Computed values

DFT-r2SCAN predicts that orthorhombic SnSiC (Imm2) has a computed E<sub>g</sub> of 0.00 eV.
BLYP gives Pb3Si (Pmma) a density of states N(E) averaged over approximately E<sub>F</sub> ± 0.2 eV of 0.349 states/eV per atom, a modulus of rigidity (Hill average) of 10.98 GPa, a Young's modulus (Voigt–Reuss–Hill average) of 28.72 GPa, a VRH Poisson's ratio of 0.308, a polycrystalline longitudinal elastic wave velocity v<sub>l</sub> of 2.443 km s⁻¹ and an isotropic aggregate V<sub>S</sub> of 1.286 km s⁻¹.
DFT-HSE06 predicts that monoclinic ordered Cd<sub>0.25</sub>Hg<sub>0.5</sub>Zn<sub>0.25</sub>S<sub>0.75</sub>Se<sub>0.25</sub> (Pm) has a max. Γ phonon freq. (computed cell) of 301.9 cm^-1 and a Cd<sub>3</sub>ZnS<sub>3</sub>Se–Hg<sub>3</sub>ZnS<sub>3</sub>Se mixing energy (Pm endmembers as reference) of -0.024 meV per atom.
DFT-PBEsol gives TaIrSi (F-43m) (-4.5% uniaxial strain along [111], other dimensions held) (remark: without LO-TO splitting) a maximum zone-center phonon frequency (no LO-TO splitting) of 336 cm^-1.
SG4 gives PtPbBiO6 (P312) a lowest Γ-point phonon frequency excluding acoustic modes (imaginary reported as negative) of 66.32 cm^-1.
DFT-HSE06 predicts that chalcopyrite CuBSe<sub>2</sub> (-3% biaxial strain parallel to (100)) has a computed E<sub>g</sub> of 2.16 eV.
HSE12s gives rhombohedral ordered Ge<sub>0.5</sub>Si<sub>3.5</sub>C (R3m) an atomic volume of 16.2 Å³/atom.
DFT-PBEsol predicts that cubic W<sub>3</sub>Rh (Pm-3n) (remark: without LO-TO splitting) has a maximum zone-center phonon frequency (no LO-TO splitting) of 261 cm^-1.
MACE-MPA-0 (machine-learned potential) predicts that hexagonal Sc<sub>2</sub>CuAl<sub>3</sub> (P-6m2) has a bulk modulus K of 77 GPa.
vdW-DF3-opt1 predicts that monoclinic InAu<sub>2</sub>Sb (Pm) (remark: doubtful: it includes the strain energy of another functional's geometry) has an E<sub>f</sub> of -0.12 eV/atom.
r2SCAN+rVV10 predicts that orthorhombic La<sub>2</sub>CdSi<sub>2</sub> (Immm) has a density of states N(E) averaged over approximately E<sub>F</sub> ± 0.2 eV of 0.848 states/eV per atom.
N12 predicts that orthorhombic Pd<sub>4</sub>ZnCuAl<sub>2</sub> (Cmmm) has an atomic volume of 13.8 Å³/atom.
DFT-r2SCAN predicts that fluorite-type CoSi<sub>2</sub> has a bulk modulus K of 200 GPa. Experimentally, CoSi2 (Fm-3m) has a bulk modulus of 158 GPa (298 K, 660 A film on Si(100), from fitted C11 and C12, Brillouin scattering).
rVV10 predicts that orthorhombic SnZnSeTe (Pmn2<sub>1</sub>) (remark: without LO-TO splitting) has a maximum zone-center phonon frequency (no LO-TO splitting) of 230 cm^-1.
DFT-HSE06 gives Na3Hg2In3Te8 (P-4) a computed smallest direct gap of 1.255 eV and a direction-averaged hole mass m<sub>h</sub> (harmonic mean) of 0.360 mₑ.
DFT-r2SCAN predicts that trigonal Ba<sub>3</sub>OS<sub>2</sub> (P-3m1) has an atomic volume of 28.6 Å³/atom.
DFT (LDA) gives cubic CrFeCoSi (F-43m) a density of states N(E) averaged over approximately E<sub>F</sub> ± 0.2 eV of 0.813 states/eV per atom, an average band velocity magnitude at E<sub>F</sub> of 1.492 10⁵ m/s, a spin polarisation of the electronic states near the Fermi level of 87.58 % and a largest local magnetic moment (spin contribution) of 1.465 Bohr magnetons.
DFT-r2SCAN gives Ca2PdH4 (I4/mmm) a lattice parameter a of 3.547 Å, a c-axis length of 13.80 Å, a crystal density of 3.647 g/cm³ and a ⟨d<sub>NN</sub>⟩ of 1.987 Å.
PBEsol+DMFT predicts that monoclinic Lu<sub>2</sub>Ti<sub>2</sub>O<sub>7</sub> (C2/m) has a largest screened d-shell local moment in the paramagnetic phase of 0.000 Bohr magnetons and a largest instantaneous d-shell moment m<sub>inst</sub> of 1.196 Bohr magnetons.
rev-vdW-DF2 predicts that tetragonal ordered Ge<sub>0.375</sub>Si<sub>0.625</sub> (P-4m2) (+1.2% biaxial strain parallel to (110)) has an atomic volume of 21.8 Å³/atom.
DFT (LDA) predicts that tetragonal Cu<sub>2</sub>GaFeTe<sub>4</sub> (I-4) has an E<sub>f</sub> of -0.03 eV/atom.
DFT-r2SCAN gives Ta2TiN3 (P63/mmc) a density of states N(E) averaged over approximately E<sub>F</sub> ± 0.4 eV of 0.433 states/eV per atom.
DFT-PBEsol predicts that tetragonal Pd<sub>2</sub>CuZn (P4mm) has a crystal density of 10.62 g/cm³, a ⟨d<sub>NN</sub>⟩ of 2.529 Å, a lattice parameter a of 2.888 Å, a c-axis length of 6.406 Å and an average distance from the Pd site to its 12 nearest neighbors of 2.741 Å.
v2-sregTM predicts that orthorhombic Au<sub>5</sub>Al<sub>3</sub> (Cmmm) has a density of states N(E) averaged over approximately E<sub>F</sub> ± 0.2 eV of 0.225 states/eV per atom.
MS2 gives tetragonal ordered Cs<sub>1.5</sub>Rb<sub>0.5</sub>S (P-4m2) (under 1.5 GPa pressure) an atomic volume of 40.2 Å³/atom.
N12 gives cubic IrRuCuAl (F-43m) a bulk modulus K of 227 GPa.
DFT-HSE06 gives hexagonal HfCuGa (P-6m2) a bulk modulus K of 131 GPa.
DFT-PBEsol gives tetragonal ZnAlBO<sub>4</sub> (I-4) (-0.8% biaxial strain parallel to (001)) a lowest Γ-point phonon frequency excluding acoustic modes (imaginary reported as negative) of 182.8 cm^-1, an average electronic part of the relative permittivity of 3.177, a long-wavelength refractive index n<sub>∞</sub> averaged over polarisation directions of 1.782 and an optical anisotropy Δn (n<sub>e</sub> − n<sub>o</sub>) of -0.001.
DFT-r2SCAN gives monoclinic Sc<sub>2</sub>Si<sub>2</sub>O<sub>7</sub> (P2<sub>1</sub>/c) an E<sub>f</sub> of -3.44 eV/atom.
DFT-r2SCAN predicts that tetragonal SrPt<sub>2</sub>In<sub>2</sub> (I4/mmm) has an E<sub>f</sub> of -0.80 eV/atom.
DFT-r2SCAN gives cubic antiperovskite Mg<sub>3</sub>NSb an atomic volume of 16.3 Å³/atom.
rVV10 predicts that Zr2S3Te (P3m1) has a C33 of 42.82 GPa, a C44 of 9.55 GPa and a VRH Poisson's ratio of 0.254.